Computed values

DFT-r2SCAN gives vacancy-assisted Mn migration in cubic ScAl (Pm-3m, #221) (substituting for Al, as a complex with a vacant Al site) a QTAIM (Bader) net atomic charge of Mn at the saddle point of -1.10 e, a μ(Mn) at the transition state of 3.66 Bohr magnetons, a relaxation volume ΔV_rel at the transition state of 9.5 Å^3, a minimum Mn-Sc distance at the transition state of 2.80 Å and a minimum Mn-Al distance at the transition state of 3.05 Å. DFT-r2SCAN gives vacancy-assisted Mn migration in cubic niobium carbide (Fm-3m, #225) (substituting for Nb, as a complex with a vacant Nb site) a QTAIM (Bader) net atomic charge of Mn at the saddle point of 1.10 e, a μ(Mn) at the transition state of 2.69 Bohr magnetons, a relaxation volume ΔV_rel at the transition state of 1.8 Å^3 and a minimum Mn-C distance at the transition state of 1.96 Å.